DFT results

## GeSiN2O (#4), (001)-plane biaxial strain: -2.4%
PBEsol results
reciprocal of the direction-averaged inverse hole effective mass: 1.676 mₑ
strain energy per atom: 11.45 meV per atom
average in-plane stress (tensile positive): -5.891 GPa

## Sr2InPO6 (Fm-3m)
PBEsol results
remark: doubtful
reciprocal of the direction-averaged inverse hole effective mass: 1.043 mₑ

## lanthanum oxide (#206), in the Gd2O3 lattice
PBE results
reciprocal of the direction-averaged inverse hole effective mass: 1.440 mₑ

## Ba3HfTi2O9 (#123), at p = 15 GPa
r²SCAN results
remark: doubtful
reciprocal of the direction-averaged inverse hole effective mass: 1.197 mₑ

## ScCdInO4 (#74), uniaxially strained by -1.5% along [100]
PBE results
remark: doubtful
reciprocal of the direction-averaged inverse hole effective mass: 2.879 mₑ

## Y2InN3 (#164)
LDA results
reciprocal of the direction-averaged inverse hole effective mass: 0.438 mₑ

## LaYSc2O6 (P-3m1)
LDA results
reciprocal of the direction-averaged inverse hole effective mass: 1.506 mₑ

## La5LuO9 (P3m1)
PBEsol results
remark: doubtful
reciprocal of the direction-averaged inverse hole effective mass: 4.615 mₑ

## LaYScBiO6 (#6)
PBEsol results
reciprocal of the direction-averaged inverse hole effective mass: 2.274 mₑ

## MgCd3Se4 (#38), uniaxially strained by -3% along [100]
PBE results
reciprocal of the direction-averaged inverse hole effective mass: 0.224 mₑ
strain energy per atom: 3.703 meV per atom
σ_uniaxial (tensile > 0): -1.340 GPa

## alpha-quartz-type gallium arsenate, (11-20)-plane biaxial strain: -1.5%
LDA results
remark: doubtful
reciprocal of the direction-averaged inverse hole effective mass: 6.801 mₑ

## NaLaZr2O6 (#123)
r²SCAN results
remark: doubtful
reciprocal of the direction-averaged inverse hole effective mass: 1.692 mₑ

## KLaHf2O6 (#38)
PBEsol results
reciprocal of the direction-averaged inverse hole effective mass: 1.311 mₑ

## GeSi15 (#38), +1.5% (010) biaxial strain, out-of-plane dimension fixed
GFN1-xTB (tight binding) results
reciprocal of the direction-averaged inverse hole effective mass: 0.302 mₑ
strain energy per atom: 5.791 meV per atom
average in-plane stress (tensile positive): 2.676 GPa

## B1 zinc oxide
LDA results
remark: doubtful
reciprocal of the direction-averaged inverse hole effective mass: 0.732 mₑ
observed: ZnO (wurtzite, P63mc): hole mass 0.59 m_e

## h-boron nitride (#194), (0001)-plane biaxial strain: -2%
PBE results
remark: doubtful
reciprocal of the direction-averaged inverse hole effective mass: 1.039 mₑ